With ωB97M-V/C-PCM//B3LYP-D4, we obtain for the aqueous cleavage of the Si-H bond of SiH(OH)2-H by water (3 further explicit waters, in pure water, associative path) (remark: this method missed its lab check; the change with temperature is unreliable) a log10 of the Eyring rate per bond in s⁻¹ (80 °C, in pure water) of -4.2 and a log10 of the Eyring rate per bond in s⁻¹ (160 °C, in pure water) of -2.6.

Calculations on the aqueous cleavage of the Ge-Ge bond of GeH-Ge at a corner of a ten-atom cage cut from germanium and capped with H, as on a (111) face (a cluster model of germanium) by F⁻ (3 further explicit waters, etchant at 1 mol/L, direct path with no adduct) with r²SCAN-D4/SMD//B3LYP-D4 (remark: this method missed its lab check; the change with temperature is unreliable; ωB97M-V's barriers for Ge and SiGe are far above those from measured etch rates) yield a log10 of the Eyring rate per bond in s⁻¹ (80 °C, 1 mol/L of etchant) of -10.6.

With ωB97M-V/C-PCM//B3LYP-D4, we obtain for the breaking of the germanium–germanium bond in Ge(OH)3-GeH3 (a molecular model of germanium) by the HF2⁻ anion with the NH4⁺ cation in water (3 further explicit waters, etchant at 1 mol/L, its parts already together, associative path) (remark: this method missed its lab check; the change with temperature is unreliable; ωB97M-V's barriers for Ge and SiGe are far above those from measured etch rates) a log10 of the Eyring rate per bond in s⁻¹ (80 °C, 1 mol/L of preassociated etchant) of -9.3.

Calculations on the aqueous-phase Si-H cleavage reaction between HF and the SiH(SiH3)2-H cluster representing silicon (6 further explicit waters, etchant at 1 mol/L, associative path) with LC-ωPBE-D3(BJ)/SMD//B3LYP-D4 (remark: this method missed its lab check; the change with temperature is unreliable) yield a log10 of the Eyring rate per bond in s⁻¹ (80 °C, 1 mol/L of etchant) of -1.4.

With r²SCAN-D4/SMD//B3LYP-D4, we obtain for the aqueous cleavage of the Si-O bond of Si(OH)3-OB(OH)3⁻ (a cluster model of borosilicate glass) by water (helped by NH3) (3 further explicit waters, etchant at 1 mol/L, associative path) (remark: this method missed its lab check; the change with temperature is unreliable) a log10 of the Eyring rate per bond in s⁻¹ (80 °C, 1 mol/L of etchant) of 3.6.

With LC-ωPBE-D3(BJ)/SMD//B3LYP-D4, we obtain for the aqueous cleavage of the Si-O bond of Si(OH)2F-OH by HF2⁻ with NH4⁺ (3 further explicit waters, etchant at 1 mol/L, its parts already together, associative path) (remark: this method missed its lab check; the change with temperature is unreliable) a log10 of the Eyring rate per bond in s⁻¹ (80 °C, 1 mol/L of preassociated etchant) of 6.1.

Calculations on the aqueous cleavage of the Si-Si bond of SiH2(SiH3)-SiH3 (a cluster model of silicon) by HF2⁻ (6 further explicit waters, etchant at 1 mol/L, associative path) with PBE0-D3(BJ)/SMD//B3LYP-D4 (remark: this method missed its lab check; the change with temperature is unreliable; rough, as its top isn't a saddle) yield a log10 of the Eyring rate per bond in s⁻¹ (80 °C, 1 mol/L of etchant) of -5.9.

With ωB97M-V/C-PCM//B3LYP-D4, we obtain for Sn–O bond scission in Sn(OH)-OSnOH, a molecular model of SnO, via acidic hydrolysis with H3O⁺ in water (3 further explicit waters, etchant at 1 mol/L, hydrolysis) (remark: this method missed its lab check; the change with temperature is unreliable; rough, as its top isn't a saddle; the metal has fewer neighbors than in many solids, so may react far more easily than its film; the metal may hold too few waters; ωB97M-V's barriers on metals are below measured ones; forms with a further bridge, which can be much lower, were left out) a log10 of the Eyring rate per bond in s⁻¹ (80 °C, 1 mol/L of etchant) of 7.0 and a log10 of the Eyring rate per bond in s⁻¹ (160 °C, 1 mol/L of etchant) of 8.1.

Calculations on the aqueous cleavage of the Si-O bond of Si(SiH3)3-OH (a cluster model of silicon) by F⁻ (3 further explicit waters, etchant at 1 mol/L, associative path) with ωB97M-V/SMD//B3LYP-D4 (remark: this method missed its lab check; the change with temperature is unreliable; rough, as its top isn't a saddle) yield a log10 of the Eyring rate per bond in s⁻¹ (80 °C, 1 mol/L of etchant) of -1.0.

With LC-ωPBE-D3(BJ)/SMD//B3LYP-D4, we obtain for oxidation of the Si-H bond of Si(OSiH3)3-H by H2SO5 in aqueous solution, Si(OSiH3)3-H modelling native SiOx on Si (3 further explicit waters, etchant at 1 mol/L, its parts already together, multistep oxidation) (remark: this method missed its lab check; the change with temperature is unreliable) a log10 of the Eyring rate per bond in s⁻¹ (80 °C, 1 mol/L of preassociated etchant) of -8.9 and a log10 of the Eyring rate per bond in s⁻¹ (130 °C, 1 mol/L of preassociated etchant) of -7.5.

Calculations on the aqueous oxidation of the Si-Si bond of Si(OH)3-SiH2F (a cluster model of silicon) by HO2⁻ (3 further explicit waters, etchant at 1 mol/L, multistep oxidation) with DLPNO-CCSD(T)/CBS//B3LYP-D4 plus ωB97M-V/SMD solvation (remark: this method missed its lab check; the change with temperature is unreliable) yield a log10 of the Eyring rate per bond in s⁻¹ (80 °C, 1 mol/L of etchant) of 9.5.

With PBE0-D3(BJ)/SMD//B3LYP-D4, we obtain for the reaction of the OH⁻ anion with Si(OH)F2–OSiH3 (model compound for SiO2) that cleaves the Si–O linkage in water (4 further explicit waters, etchant at 1 mol/L, associative path) (remark: this method missed its lab check; the change with temperature is unreliable) a log10 of the Eyring rate per bond in s⁻¹ (80 °C, 1 mol/L of etchant) of 4.4.

Calculations on the aqueous cleavage of the Si-C bond of Si(OH)F2-CH2SiH3 (a cluster model of SiC or SiCO) by F⁻ with NH4⁺ (3 further explicit waters, etchant at 1 mol/L, its parts already together, associative path) with PBE0-D3(BJ)/SMD//B3LYP-D4 (remark: this method missed its lab check; the change with temperature is unreliable; B3LYP-D4 and ωB97M-V disagree, so the saddle may be misplaced) yield a log10 of the Eyring rate per bond in s⁻¹ (80 °C, 1 mol/L of preassociated etchant) of -9.1.

Calculations on the cleavage of the Sn–O bond by H3PO4 in water for the Sn(OH)3-OSn(OH)3 cluster model of SnO2 (no further explicit waters, etchant at 1 mol/L, a path on which the metal first binds the new group) with ωB97M-V/C-PCM//B3LYP-D4 (remark: this method missed its lab check; the change with temperature is unreliable; the metal has fewer neighbors than in many solids, so may react far more easily than its film; the metal may hold too few waters; ωB97M-V's barriers on metals are below measured ones; forms with a further bridge, which can be much lower, were left out) yield a log10 of the Eyring rate per bond in s⁻¹ (80 °C, 1 mol/L of etchant) of 2.9 and a log10 of the Eyring rate per bond in s⁻¹ (160 °C, 1 mol/L of etchant) of 4.9.

Calculations on the aqueous cleavage of the Hf-O bond of HfF3-OHf(OH)3 (a cluster model of HfO2) by HF (3 further explicit waters, etchant at 1 mol/L, a path on which the metal first binds the new group) with PBE0-D3(BJ)/SMD//B3LYP-D4 (remark: this method missed its lab check; the change with temperature is unreliable; the metal has fewer neighbors than in many solids, so may react far more easily than its film; the metal may hold too few waters; ωB97M-V's barriers on metals are below measured ones; forms with a further bridge, which can be much lower, were left out) yield a log10 of the Eyring rate per bond in s⁻¹ (80 °C, 1 mol/L of etchant) of 4.2.

Calculations on the aqueous cleavage of the Si-N bond of Si(NH2)(OH)2-NH2 (a cluster model of silicon nitride) by H2F3⁻ (3 further explicit waters, etchant at 1 mol/L, associative path) with ωB97M-V/C-PCM//B3LYP-D4 (remark: this method missed its lab check; the change with temperature is unreliable; ωB97M-V's Si-N barriers are far below those from measured etch rates) yield a log10 of the Eyring rate per bond in s⁻¹ (80 °C, 1 mol/L of etchant) of 7.4.

With r²SCAN-D4/SMD//B3LYP-D4, we obtain for H2PO4⁻-induced Si–O scission of Si(NH2)(OH)2-OSiH3 (SiON cluster model) in water (3 further explicit waters, etchant at 1 mol/L, associative path) (remark: this method missed its lab check; the change with temperature is unreliable; probably overstates the barrier, as another protonated group would leave first) a log10 of the Eyring rate per bond in s⁻¹ (80 °C, 1 mol/L of etchant) of 2.4 and a log10 of the Eyring rate per bond in s⁻¹ (160 °C, 1 mol/L of etchant) of 4.2.

With DLPNO-CCSD(T)/CBS//B3LYP-D4 plus ωB97M-V/SMD solvation, we obtain for the aqueous cleavage of the Si-C bond of SiF3-CH2NH2 (a cluster model of a low-k film, as made or after a plasma) by acid hydrolysis with H3O⁺ (3 further explicit waters, etchant at 1 mol/L, associative path) (remark: this method missed its lab check; the change with temperature is unreliable) a log10 of the Eyring rate per bond in s⁻¹ (80 °C, 1 mol/L of etchant) of -7.0 and a log10 of the Eyring rate per bond in s⁻¹ (160 °C, 1 mol/L of etchant) of -3.5.

Calculations on the aqueous MoO2(OH)-OMoO2OH + F⁻ reaction (Mo–O cleavage, MoO3 cluster model) (4 further explicit waters, etchant at 1 mol/L, a path on which the metal first binds the new group) with LC-ωPBE-D3(BJ)/SMD//B3LYP-D4 (remark: this method missed its lab check; the change with temperature is unreliable; the metal has fewer neighbors than in many solids, so may react far more easily than its film; the metal may hold too few waters; ωB97M-V's barriers on metals are below measured ones; forms with a further bridge, which can be much lower, were left out) yield a log10 of the Eyring rate per bond in s⁻¹ (80 °C, 1 mol/L of etchant) of 6.9.

With ωB97M-V/C-PCM//B3LYP-D4, we obtain for aqueous-phase Si–H bond scission by H2O with NH3 assistance in the Si model cluster Si(SiH3)2F-H (3 further explicit waters, etchant at 1 mol/L, associative path) (remark: this method missed its lab check; the change with temperature is unreliable) a log10 of the Eyring rate per bond in s⁻¹ (80 °C, 1 mol/L of etchant) of 2.7.

Calculations on water-induced Si–Ge bond scission in aqueous Si(OH)3-Ge(SiH3)3 (a molecular model of SiGe) (3 further explicit waters, in pure water, associative path) with PBE0-D3(BJ)/SMD//B3LYP-D4 (remark: this method missed its lab check; the change with temperature is unreliable; ωB97M-V's barriers for Ge and SiGe are far above those from measured etch rates) yield a log10 of the Eyring rate per bond in s⁻¹ (80 °C, in pure water) of 2.6 and a log10 of the Eyring rate per bond in s⁻¹ (160 °C, in pure water) of 2.9.

Calculations on the aqueous cleavage of the Si-H bond of Si(GeH3)3-H (a cluster model of SiGe) by F⁻ with NH4⁺ (3 further explicit waters, etchant at 1 mol/L, its parts already together, associative path) with PBE0-D3(BJ)/SMD//B3LYP-D4 (remark: this method missed its lab check; the change with temperature is unreliable) yield a log10 of the Eyring rate per bond in s⁻¹ (80 °C, 1 mol/L of preassociated etchant) of -3.5.

With PBE0-D3(BJ)/SMD//B3LYP-D4, we obtain for the aqueous cleavage of the Si-O bond of Si(OSiH3)(OH)2-OSiH3 (a cluster model of SiO2) by acid hydrolysis with H3O⁺ (6 further explicit waters, etchant at 1 mol/L, associative path) (remark: this method missed its lab check; the change with temperature is unreliable; probably too high, as the hydronium must stay beside the bond) a log10 of the Eyring rate per bond in s⁻¹ (80 °C, 1 mol/L of etchant) of -1.0 and a log10 of the Eyring rate per bond in s⁻¹ (160 °C, 1 mol/L of etchant) of -0.5.

With r²SCAN-D4/SMD//B3LYP-D4, we obtain for the aqueous cleavage of the Si-C bond of Si(OH)2-CH2 in the ring Si(OH)2CH2(SiH2CH2) (a cluster model of SiC or SiCO) by HF (3 further explicit waters, etchant at 1 mol/L, associative path) (remark: this method missed its lab check; the change with temperature is unreliable) a log10 of the Eyring rate per bond in s⁻¹ (80 °C, 1 mol/L of etchant) of -1.2.

With LC-ωPBE-D3(BJ)/SMD//B3LYP-D4, we obtain for the aqueous cleavage of the Si-O bond of Si(CH2CH2CF3)(CH3)2-OSiH3 (a cluster model of a silylated oxide or low-k film) by HF (3 further explicit waters, etchant at 1 mol/L, associative path) (remark: this method missed its lab check; the change with temperature is unreliable) a log10 of the Eyring rate per bond in s⁻¹ (80 °C, 1 mol/L of etchant) of -5.2.

With LC-ωPBE-D3(BJ)/SMD//B3LYP-D4, we obtain for the reaction of the HF2⁻ anion with Sn(OH)3–OSn(OH)3 (model compound for SnO2) that cleaves the Sn–O linkage in water (4 further explicit waters, etchant at 1 mol/L, a path on which the metal first binds the new group) (remark: this method missed its lab check; the change with temperature is unreliable; the metal has fewer neighbors than in many solids, so may react far more easily than its film; the metal may hold too few waters; ωB97M-V's barriers on metals are below measured ones; forms with a further bridge, which can be much lower, were left out) a log10 of the Eyring rate per bond in s⁻¹ (80 °C, 1 mol/L of etchant) of 4.8.

With ωB97M-V/SMD//B3LYP-D4, we obtain for the aqueous oxidation of the Ge-Ge bond of Ge(SiH3)2(OH)-GeH3 (a cluster model of SiGe) by H2O2 (3 further explicit waters, etchant at 1 mol/L, one-step oxidation) (remark: this method missed its lab check; ωB97M-V's barriers for Ge and SiGe are far above those from measured etch rates) a log10 of the Eyring rate per bond in s⁻¹ (25 °C, 1 mol/L of etchant) of -13.3 and a log10 of the second-order Eyring rate constant per bond in L mol⁻¹ s⁻¹ (25 °C, dilute limit) of -13.3.

Calculations on the aqueous cleavage of the Ge-Si bond of Ge(OH)-Si at a corner of a ten-atom cage cut from silicon and capped with H, as on a (111) face, with Si elsewhere (a cluster model of SiGe) by HF (3 further explicit waters, etchant at 1 mol/L, direct path with no adduct) with r²SCAN-D4/SMD//B3LYP-D4 (remark: this method missed its lab check; the change with temperature is unreliable; ωB97M-V's barriers for Ge and SiGe are far above those from measured etch rates) yield a log10 of the Eyring rate per bond in s⁻¹ (80 °C, 1 mol/L of etchant) of -10.3.

Calculations on the scission of the Si-N bond of Si(OH)3-NHSiH3 (a Si3N4 model cluster) by OH⁻ in aqueous solution (6 further explicit waters, etchant at 1 mol/L, associative path) with ωB97M-V/C-PCM//B3LYP-D4 (remark: this method missed its lab check; the change with temperature is unreliable; ωB97M-V's Si-N barriers are far below those from measured etch rates) yield a log10 of the Eyring rate per bond in s⁻¹ (80 °C, 1 mol/L of etchant) of 3.3.

Calculations on the cleavage by aqueous HF of the Ti–N bond in a TiF3-NHTi(OH)3 cluster modeling the oxidized surface of titanium nitride (3 further explicit waters, etchant at 1 mol/L, a path on which the metal first binds the new group) with r²SCAN-D4/SMD//B3LYP-D4 (remark: this method missed its lab check; the change with temperature is unreliable; the metal has fewer neighbors than in many solids, so may react far more easily than its film; the metal may hold too few waters; ωB97M-V's barriers on metals are below measured ones; forms with a further bridge, which can be much lower, were left out) yield a log10 of the Eyring rate per bond in s⁻¹ (80 °C, 1 mol/L of etchant) of 7.9.

Calculations on the oxidation of the Si-Si bond in the silicon cluster model SiH2F-SiH3 by aqueous H2O2/HF (3 further explicit waters, etchant at 1 mol/L, its parts already together, one-step oxidation) with ωB97M-V/C-PCM//B3LYP-D4 (remark: this method missed its lab check; the change with temperature is unreliable) yield a log10 of the Eyring rate per bond in s⁻¹ (80 °C, 1 mol/L of preassociated etchant) of -1.0.

Calculations on water-induced Zn–Te bond scission in aqueous Zn(OH)(H2O)2-TeH (a molecular model of ZnTe) (3 further explicit waters, in pure water, hydrolysis) with LC-ωPBE-D3(BJ)/SMD//B3LYP-D4 (remark: this method missed its lab check; the change with temperature is unreliable; the vibrations don't confirm a saddle; the metal has fewer neighbors than in many solids, so may react far more easily than its film; the metal may hold too few waters; ωB97M-V's barriers on metals are below measured ones) yield a log10 of the Eyring rate per bond in s⁻¹ (80 °C, in pure water) of 4.8 and a log10 of the Eyring rate per bond in s⁻¹ (160 °C, in pure water) of 4.4.